First-principles data

Task: estimate the rev-vdW-DF2 result for a substitutional Pb impurity at the Bi site in Pt2BiSe3 (space group No. 166) (substitution level 1/4).
Answer: density of states within about 0.4 eV of the Fermi level 0.416 states/eV per atom

Task: estimate the PBEsol result for a substitutional Cd impurity at the Sr site in distrontium cuprate (space group No. 71) (substitution level 1/10).
Answer: density of states within about 0.4 eV of the Fermi level 0.128 states/eV per atom

Q: What does PBEsol give for W substituting for Ta in Zr2TaRh (space group P4/mmm) (1 in 8)?
A: The density of states within about 0.4 eV of the Fermi level is 0.880 states/eV per atom.

Q: What does HSE06 give for a substitutional Cs impurity at the Ba site in BaCuSi (space group No. 198) (substitution level 1/8)?
A: The density of states within about 0.4 eV of the Fermi level is 0.454 states/eV per atom.

Task: estimate the r2SCAN result for a neutral Ag antisite on the Al site in LaYAgAl (space group No. 216) (supercell of 32 atoms).
Answer: density of states within about 0.4 eV of the Fermi level 0.804 states/eV per atom

Task: estimate the SCAN+rVV10 result for Ru2NiB2 (space group P4/mbm).
Answer: density of states within about 0.4 eV of the Fermi level 0.613 states/eV per atom

Q: What does HSE06 give for Pd4Ag3Te (space group No. 139)?
A: The density of states within about 0.4 eV of the Fermi level is 0.341 states/eV per atom.

Q: What does HSE06 give for Sr2MgRh4As3 (space group No. 21)?
A: The density of states within about 0.4 eV of the Fermi level is 0.404 states/eV per atom.

Task: estimate the r²SCAN-L result for Cr2MoAu12 (space group No. 87).
Answer: density of states within about 0.4 eV of the Fermi level 0.556 states/eV per atom, spin polarisation near the Fermi level 44.76 % and largest spin moment on one atom 3.757 μB

Task: estimate the BEEF-vdW result for Ti4CuAl5 (space group P3m1).
Answer: density of states within about 0.4 eV of the Fermi level 0.787 states/eV per atom

Task: estimate the GAM result for a neutral Co-site vacancy (14-fold site) in Ru2Co3Al5 (space group No. 123) (supercell of 40 atoms).
Answer: density of states within about 0.4 eV of the Fermi level 0.622 states/eV per atom

Task: estimate the LDA result for 1T-NbS2 (space group P-3m1).
Answer: density of states within about 0.4 eV of the Fermi level 0.539 states/eV per atom

Q: What does r²SCAN+rVV10+SOC give for a substitutional Au impurity at the Rh site in V7Rh (space group No. 229) (substitution level 1/4)?
A: The density of states within about 0.4 eV of the Fermi level is 1.149 states/eV per atom.

Task: estimate the PBEsol result for a substitutional Co impurity at the Fe site (next to 8 Fe and 4 Ni) in MnFe6Pt2Ni (space group No. 99) (3.33% Co-doped) (remark: doubtful).
Answer: density of states within about 0.4 eV of the Fermi level 1.044 states/eV per atom, spin polarisation near the Fermi level -23.11 %, net spin moment of the cell 79.06 μB and largest spin moment on one atom 2.890 μB

Task: estimate the r²SCAN+SOC result for a substitutional Ta impurity at the vanadium site in ordered Hf0.5Ti0.5VGe (space group No. 107) (substitution level 1/10).
Answer: density of states within about 0.4 eV of the Fermi level 0.547 states/eV per atom

Q: What does HSE06 give for a neutral N-site vacancy (next to 3 Nb and 3 V) in Nb3V2N5 (space group No. 187) (supercell of 40 atoms)?
A: The density of states within about 0.4 eV of the Fermi level is 0.171 states/eV per atom.

Q: What does v2-sregTM give for Ir5Rh3 (space group No. 65)?
A: The density of states within about 0.4 eV of the Fermi level is 1.098 states/eV per atom.

Q: What does HSE06 give for Ti2RuZn (space group No. 123)?
A: The density of states within about 0.4 eV of the Fermi level is 0.315 states/eV per atom.

Task: estimate the r2SCAN result for a substitutional Zr impurity at the Ta site in L12 TaRh3 (substitution level 1/8).
Answer: density of states within about 0.4 eV of the Fermi level 0.598 states/eV per atom

Q: What does PBEsol give for a substitutional Se impurity at the O site in HfZr3O (space group No. 166) (substitution level 1/7)?
A: The density of states within about 0.4 eV of the Fermi level is 0.797 states/eV per atom.

Q: What does PBEsol give for Mg2LaSi2 (space group I4/mmm)?
A: The density of states within about 0.4 eV of the Fermi level is 0.441 states/eV per atom.

Task: estimate the WC result for ordered Cd0.75Hg0.25S (space group No. 221).
Answer: density of states within about 0.4 eV of the Fermi level 0.168 states/eV per atom

Q: What does HISS give for a substitutional La impurity at the Ti site (6-fold site) in Ti3C2Si MAX phase (16.7% La-doped)?
A: The density of states within about 0.4 eV of the Fermi level is 0.195 states/eV per atom.

Task: estimate the HSE06 result for a neutral La-site vacancy (next to 1 Ir and 2 Pt) in La8RuIrPt2 (space group No. 10) (supercell of 24 atoms).
Answer: density of states within about 0.4 eV of the Fermi level 0.730 states/eV per atom

Task: estimate the r2SCAN result for a neutral Pd-site vacancy (next to 1 Fe and 11 Pd) in FePd8 (space group No. 139) (supercell of 27 atoms).
Answer: density of states within about 0.4 eV of the Fermi level 0.883 states/eV per atom, spin polarisation near the Fermi level -26.42 % and largest spin moment on one atom 3.535 μB

Task: estimate the HISS result for WMo2C3 (space group No. 189).
Answer: density of states within about 0.4 eV of the Fermi level 0.128 states/eV per atom

Q: What does HSE06 give for Sc substituting for La in LaPd4Al (space group Cmmm) (1 in 6)?
A: The density of states within about 0.4 eV of the Fermi level is 0.294 states/eV per atom.

Task: estimate the optB88-vdW result for a substitutional Ta impurity at the Cu site in Cu3Sn (space group No. 194) (substitution level 1/18).
Answer: density of states within about 0.4 eV of the Fermi level 0.330 states/eV per atom

Q: What does r2SCAN give for Cd substituting for In in Ti5In3 (space group P63/mcm) (1 in 12)?
A: The density of states within about 0.4 eV of the Fermi level is 1.132 states/eV per atom.

Task: estimate the v2-sregTM result for PdAsS (space group P213).
Answer: density of states within about 0.4 eV of the Fermi level 0.443 states/eV per atom

Task: estimate the r2SCAN result for the neutral Te self-interstitial in Y8Te (space group No. 189) (supercell of 27 atoms).
Answer: density of states within about 0.4 eV of the Fermi level 1.076 states/eV per atom

Task: estimate the MS-PBEl result for Ba2Au5Ag5 (space group Pmmm).
Answer: density of states within about 0.4 eV of the Fermi level 0.389 states/eV per atom